DFT results

We ran r2SCAN+rVV10 on CsHgI3 (space group C2/m) and found that its Hg–I nearest-neighbor distance is 2.75 Å and its Cs–I nearest-neighbor distance is 3.87 Å. When CoPt9Zn2 (space group P4/mmm) is calculated with DFT (r2SCAN), the Co–Pt nearest-neighbor distance is 2.73 Å, the minimum Pt–Pt interatomic distance is 2.73 Å and the Pt–Zn nearest-neighbor distance is 2.74 Å. We ran r2SCAN+rVV10 on Rb2NaUSe4 (space group P2/m) and found that its U–Se nearest-neighbor distance is 2.67 Å, its Na–Se nearest-neighbor distance is 2.98 Å and its Rb–Se nearest-neighbor distance is 3.32 Å. We ran DFT (r2SCAN) on YInSn (space group Cmcm) and found that its minimum Sn–Sn interatomic distance is 3.11 Å, its minimum In–In interatomic distance is 3.12 Å and its Y–Sn nearest-neighbor distance is 3.14 Å. We ran DFT (r2SCAN) on BaSrIn6 (space group Pmm2) and found that its minimum In–In interatomic distance is 3.12 Å, its Sr–In nearest-neighbor distance is 3.55 Å and its Ba–In nearest-neighbor distance is 3.57 Å. We ran DFT (r2SCAN) on NiPt6Al2 (space group Fmmm) and found that its Pt–Al nearest-neighbor distance is 2.56 Å and its Ni–Pt nearest-neighbor distance is 2.61 Å. When AgGa2 (space group P-3m1) is calculated with DFT (r2SCAN), the minimum Ga–Ga interatomic distance is 2.75 Å and the Ag–Ga nearest-neighbor distance is 2.76 Å. We ran r2SCAN+rVV10 on Ca3S2Cl2 (space group C2/m) and found that its Ca–S nearest-neighbor distance is 2.75 Å and its Ca–Cl nearest-neighbor distance is 2.80 Å. When Zr3Co4Ga2 (space group C2/m) is calculated with DFT (r2SCAN), the minimum Co–Co interatomic distance is 2.24 Å, the Co–Ga nearest-neighbor distance is 2.40 Å and the Zr–Co nearest-neighbor distance is 2.51 Å. We ran DFT (r2SCAN) on La2PtO2 (space group I4/mmm) and found that its La–O nearest-neighbor distance is 2.35 Å and its La–Pt nearest-neighbor distance is 3.40 Å. When Cs5AuO2(CO3) (space group Pmm2) is calculated with r2SCAN+rVV10, the C–O nearest-neighbor distance is 1.30 Å, the Au–O nearest-neighbor distance is 2.00 Å and the Cs–O nearest-neighbor distance is 2.86 Å. We ran DFT (r2SCAN) on AlRhO2 (space group R-3m) and found that its Al–O nearest-neighbor distance is 1.88 Å and its Rh–O nearest-neighbor distance is 2.04 Å. When antifluorite K2PtCl6 (space group Fm-3m) is calculated with r2SCAN+rVV10, the Pt–Cl nearest-neighbor distance is 2.33 Å and the K–Cl nearest-neighbor distance is 3.42 Å. We ran r2SCAN+rVV10 on La4Sb3As (space group Cmmm) and found that its La–As nearest-neighbor distance is 3.16 Å and its La–Sb nearest-neighbor distance is 3.22 Å. When LiH2SeI (space group Pmma) is calculated with r2SCAN+rVV10, the H–Se nearest-neighbor distance is 1.48 Å, the Li–Se nearest-neighbor distance is 2.74 Å and the H–I nearest-neighbor distance is 2.77 Å. When Li2PbGeO4 (space group Pmn21) is calculated with DFT (r2SCAN), the Ge–O nearest-neighbor distance is 1.75 Å, the Li–O nearest-neighbor distance is 1.94 Å and the Pb–O nearest-neighbor distance is 2.38 Å.